[rev-vdW-DF2] Cu(dmap)2 adsorbed on Al-terminated θ-CuAl2(001) precovered with 2.7 C2H5 per nm², 1.83 nm² cell, dmap: 1-dimethylamino-2-propoxide (remark: this method missed its lab check on clean surfaces; the surface itself rearranges; an adsorbed state may be short-lived): Ead (negative = bound) = -4.75 eV
[ωB97M-V/SMD//B3LYP-D4] water-induced Ge–O bond scission of Ge(OH)3-OH in aqueous medium, neat H₂O, 3 added explicit H₂O, associative route other than the lowest-lying one located (remark: this method missed its lab check): free energy of activation ΔG_act (25 °C, max. rise from reactants or any prior minimum) = 62.9 kJ mol⁻¹
[r²SCAN+rVV10] one adsorbed Fe atom on an Cu(110) substrate: shortest interatomic distance to Cu at the top of the lowest hopping barrier = 2.33 Å, adatom height at the transition state of the easiest hop, relative to the clean surface's outermost atom = 1.09 Å, q_Bader at the saddle point of the easiest hop = 0.37 e, adatom local spin magnetic moment, magnitude, by Hirshfeld analysis at the saddle of the minimum-barrier hop = 3.38 Bohr magnetons
[rev-vdW-DF2 with HSE06 band edges] Mg3CdTe4 [P-43m, #215], beryllium substitutional on cadmium (BeCd), ordered compound, μi set to the pure elements (remark: not checked against measurements): ΔHf (EF = E_VBM + Eg/2) = 0.28 eV, preferred defect charge q with the electron chemical potential at mid-gap = 0.00 e
[r²SCAN+rVV10 in VASP] ethanethiol molecule adsorbed on the clean (110) surface of IrO2, adsorbed without dissociation, 0.83/nm² (remark: this method missed its lab check; the thin slab distorts; at best metastable, as a reacted form is lower in r2SCAN+rVV10): energy of adsorption, negative when adsorption is favorable = -3.07 eV
[r²SCAN molecular dynamics] fluorinated rutile GeO2(110), with 5.6 terminal F and 5.6 bridging F per nm², recoil ejection of Ge from the surface, kick along the outward normal to Ge, 4 Ge-O and 2 Ge-F bonds to the surface, 1.96 Å below the highest atom, 1.07 nm² cell at 0 K (remark: not checked against measurements; it passes close to another atom; from the kinematics of one elastic head-on hit from behind, so not a sputtering threshold): incident He ion energy Ei at which T_max reaches the recoil threshold = 84.2 eV, incident Ne ion energy Ei at which T_max reaches the recoil threshold = 24.5 eV, incident Ar ion energy Ei at which T_max reaches the recoil threshold = 18.2 eV, incident Kr ion energy Ei at which T_max reaches the recoil threshold = 16.8 eV, incident Xe ion energy Ei at which T_max reaches the recoil threshold = 18.2 eV, minimum incident electron energy to transfer the threshold recoil energy = 397 keV
[rev-vdW-DF2//r²SCAN+rVV10] hydroxylated wurtzite ZnO(10-10), with 3.0 terminal OH, 3.0 bridging OH and 3.0 H2O per nm², etch step *Zn + *OH + HF(g) + HF(g) → *Zn-F + HF(g) + H2O(g) (HF turning OH into H2O, with a second HF as the proton's relay), 1.34 nm² slab model (remark: not checked against measurements): total adsorption energy of the two co-adsorbed reactants (negative for exothermic adsorption) = -1.00 eV, reaction energy ΔEr (free reactants → free products) = -0.29 eV, ΔE_rxn from isolated reactants to adsorbed products (before desorption) = -1.53 eV, desorption energy E_des of both gas-phase products = 1.24 eV
[DD-RSH-CAM] tetragonal PbTiO3, gold substitutional on titanium (AuTi): d_min(Au–O), q = -3 = 1.97 Å, off-center distance of the Au dopant, charge state -3 = 1.05 Å
[PBEsol on HSE06 geometries] zinc-blende SiGe [F-43m], interstitial Mn, an ordered alloy, charge +1, spin 2, about C3v symmetry, nucleus: Mn with 4 Si at 2.40 to 2.52 Å and 6 Ge at 2.81 to 2.83 Å, part of the defect and with the most spin: site spin magnetisation (Voronoi-cell integration) = 3.201 electrons
[r2SCAN] cuprite Cu2O, zinc substitutional on copper (ZnCu), charge -1, atom: O with 3 Cu at 1.83 to 1.88 Å and 1 Zn at 1.98 Å, 2.0 Å from the defect: O Bader charge q (ground state) = -1.13 e, Bader charge difference Δq of O (defective minus pristine crystal) = -0.03 e
[HSE06] 3C-SiC [F-43m], Au on Si's site, net spin 3 μB at charge 0 and 2 μB at charge -1 (remark: the spin is unsure; such energies were too low in their lab check): photon energy of vertical emission on electron capture at charge 0, if radiative = 0.33 eV, optical ionization energy (vertical) for electron detrapping from charge -1 = 0.83 eV, vertical photoluminescence energy for hole capture at charge -1 = 1.39 eV, vertical hole photoionization energy of the defect in charge state 0 = 1.89 eV
[r²SCAN-D4//ωB97X-D3(BJ)] gas-phase formation of Pt(OH)2F4 and HF from Pt(OH)F5 and H2O by protonolysis (remark: the same calculation in ωB97M-V missed its lab check on activation energies; strong spin-orbit coupling is left out): enthalpy change from the isolated reactants to the transition state of step 2 of 2 on the S = 1 surface at 298 K = 87.2 kJ mol⁻¹
[rev-vdW-DF2//r²SCAN+rVV10] otherwise hydrogen-terminated Si(110) surface, reaction SnH3* + H* → SnH2* + H2(g) (elimination from an adsorbed fragment; the group's H leaves with the other site's H) at two bonded surface atoms (Si-SnH3 and Si-H), lateral cell size 1.25 nm² (remark: not checked against measurements): activation energy = 1.68 eV
[r²SCAN+rVV10 on rescaled r²SCAN geometries] NbC [Fm-3m], O trapped at a vacancy of Nb, O next to 5 Nb, host C displaced off the lattice sites, including the vacancy's formation, O taken from H2O with release of H2, removed Nb referred to the pure element (remark: not checked against measurements; the defect's cell may have distorted, which slightly raises its energy): solution energy without ZPE correction = 4.67 eV, heat of solution with the ZPE correction calculated in r2SCAN = 4.43 eV
[PBE0-D3(BJ)//ωB97X-D3(BJ)] gas-phase dissociative ionization e⁻ + SbCl2(NHtBu) → SbCl2 + NHtBu⁺ (rearranged) + 2 e⁻ (remark: not checked against measurements): Eth (thermochemical, 0 K) = 7.56 eV
[PBEsol] amorphous-phase Ru72Si18N10, generated by melt quenching (remark: a learned potential made the glass): typical spacing between each nitrogen atom and the closest other nitrogen atom = 2.83 Å, typical distance from N to its nearest Si neighbor = 3.03 Å, typical distance from N to its nearest Ru neighbor = 1.95 Å, typical spacing between each silicon atom and the closest other silicon atom = 3.07 Å, typical distance from Si to its nearest Ru neighbor = 2.35 Å, typical spacing between each ruthenium atom and the closest other ruthenium atom = 2.57 Å
[r2SCAN] amorphous mixed oxide of indium, gallium and zinc in the atomic proportions 2:1:3, O atom (bonded to 1 In and 3 Zn at 1.94 to 2.13 Å), pristine structure from quench run 6 (remark: such values missed their lab check; a learned potential made the glass): C_Q (e²qQ/h) of ¹⁷O = 1.51 MHz, quadrupolar asymmetry = 0.58
[LAK on r²SCAN geometries] amorphous In-Zn oxide (In:Zn = 1:2), Zn atom (bonded to 4 O; 3.98 Å from the defect) at an O vacancy (charge +2; the missing O was bonded to 2 In and 2 Zn; nearest metals In at 2.4 Å, Zn at 2.5 Å, Zn at 2.7 Å, In at 2.8 Å and Zn at 2.9 Å) (remark: such values missed their lab check; a learned potential made the glass; includes a lasting rearrangement of the glass): nuclear quadrupole coupling constant C_Q of ⁶⁷Zn = 22.5 MHz
[PBEsol ΔSCF on r²SCAN+rVV10 geometries] bare Ge(100), with buckled dimers (p(2×2)), N atom (in C4H13N2Si; bonded to 2 C and Si) of the adsorbed product of the step SiH(NMe2)3 → SiH(NMe2)2* + NMe2*, coverage 0.78 per nm² (remark: its lab check passed, but had no case like this; the product may have lower forms): N 1s BE (vs. E_vac of the adsorbate-free surface, one-point calibration to experiment) = 404.04 eV
[r²SCAN ΔSCF on HSE06 geometries] bilayer of a-HfO2 on top of a-InGaZn4O7, Zn atom (bonded to 3 O at 1.99 to 2.06 Å and 1 N at 2.00 Å; bonded to the added N; 7.0 Å into the amorphous InGaZn4O7 from the interface) at N on O's site with added H (charge 0; 6.8 Å into the amorphous InGaZn4O7 from the interface) in a stack (remark: atoms' shifts narrowly missed their lab check; one small model of the interface): Zn 2p chemical shift from the average binding energy in the bulk-like region of the amorphous InGaZn4O7 in the absence of the defect = -0.10 eV
[r²SCAN+rVV10] Mg and Sn co-doped wurtzite AlN (25% and 25% of cation sites, respectively), unstressed, disorder represented by a single Al24Mg12Sn12N48 quasirandom cell (remark: the same calculation in HSE06 missed its lab check): theoretical band gap (counting any defect levels) = 1.3 eV
[harmonic transition-state theory on r²SCAN+rVV10//rev-vdW-DF2] reaction Cu(dmap)2* → Cu(CH3N(CH3)CH2C(CH3)O)(dmap)* + H* on Al/Cu-terminated η2-CuAl(001) (axes b < c < a), dmap: 1-dimethylamino-2-propoxide (remark: the same calculation in rev-vdW-DF2 missed its lab check on barriers; it probably has a faster way to split): lg(k_fwd/s⁻¹) at 200 °C = -5.8, lg(k_fwd/s⁻¹) at 300 °C = -2.2, lg(k_fwd/s⁻¹) at 400 °C = 0.3, base-10 logarithm of the per-site reverse rate constant in s⁻¹ at 300 °C and unit coverages = 3.8, log10 of the fraction of gas-phase collisions with the surface that lead to reaction at 300 °C = 0.0
[binary-encounter-Bethe (BEB) theory on Hartree-Fock orbitals with an ωB97M-V threshold] gaseous VEt3(OH), name: triethyl(hydroxo)vanadium (remark: not checked against measurements): total electron ionization cross section at 50 eV = 20.4 Å², total electron ionization cross section at 70 eV = 21.9 Å², total electron ionization cross section at 100 eV = 21.6 Å², total electron ionization cross section at 200 eV = 17.5 Å², total electron ionization cross section at 500 eV = 10.4 Å², total electron ionization cross section at 1000 eV = 6.34 Å²
[r²SCAN+rVV10] galena (PbS), carbon interstitial (C_i) (remark: this charge state isn't settled): Q_Bader(C), q = 0 = -0.83 e
[r²SCAN+rVV10] In_2 on clean GaAs(110), lowest-energy structure found, unreacted with the surface (remark: this method missed its lab check; the flat form isn't level): Eb = [n E_adatom/slab − E_cluster/slab − (n − 1) E_slab]/n = 0.13 eV, single-atom removal energy, referenced to an isolated adatom on the surface = 0.25 eV, E_bind per atom, free-atom reference (positive = stable) = 2.20 eV
[harmonic transition-state theory on RPBE//rev-vdW-DF2] the reaction AlH3(N(CH3)3)* → AlH2(N(CH3)3)* + H* on Al-terminated Al3Ti(110) precovered with 17.1 Al per nm², 1.4 nm² cell (remark: the saddle has no imaginary mode on a rigid slab; may be too fast, as any rise to the separated fragments isn't counted): lg(k_fwd/s⁻¹) at 200 °C = 11.0, lg(k_fwd/s⁻¹) at 300 °C = 11.4, lg(k_fwd/s⁻¹) at 400 °C = 11.7, log10 of the fraction of gas-phase collisions with the surface that lead to reaction at 300 °C = -5.3
[r²SCAN+rVV10] hydroxylated m-HfO2(-111) (2.3 terminal OH, 2.3 bridging OH and 2.3 H2O per nm²), reaction O-H* + GaMe3 → O-GaMe2* + CH4 (first ligand exchange), lateral cell area of 1.31 nm²: r(Ga-O), bond formed, in the product geometry = 1.93 Å
[HISS] cubic In2O3, rhodium substitutional on indium (RhIn), In sublattice position coordinated by 6 O atoms, mean separation 2.18 Å, total spin magnetization 2 μB (charge state +2), 1 μB (charge state +1): total mass-weighted distortion ΔQ (+2/+1) = 2.15 amu^½ Å, max. atomic displacement, +2/+1 = 0.18 Å
[r2SCAN] polar orthorhombic (Pca21) ZrO2 with C on 1.56% of the anion sites and compensating vacancies on 1.56% of the O sites, stress-free, Zr32CO62 cell (remark: not checked against measurements): cell length a = 5.264 Å, cell parameter b = 5.093 Å, cell length c = 5.118 Å
[HSE06] GaP, zirconium substitutional on gallium (ZrGa), charge -1, spin 1, about Td symmetry, nucleus: P with 4 Ga at 2.35 to 2.37 Å, 4.53 Å from the atom with the most spin, mean of 12 alike (remark: the isotropic part lacks core polarization): ³¹P HFC Axx (principal value of smallest magnitude) = -0.54 MHz, intermediate-magnitude principal value of the ³¹P hyperfine tensor = -1.58 MHz, strongest principal phosphorus-31 hyperfine coupling = -2.45 MHz
[HISS] MgO [Fm-3m], Ga on Mg's site, net spin 1 μB at charge 0 and 0 μB at charge -1 (remark: one charge is never the lowest (negative U); such values missed their lab check): emission linewidth at 0 K for hole capture by the -1 charge state = 0.78 eV
[rev-vdW-DF2] CH3 on the Si-terminated IrSi(011) surface (axes b < a < c) with a precoverage of 12.7 Si per nm², lateral cell area: 1.57 nm²: closest C(ads)–Si(surf) contact = 1.89 Å, d(C–H) in the adsorbate = 1.10 Å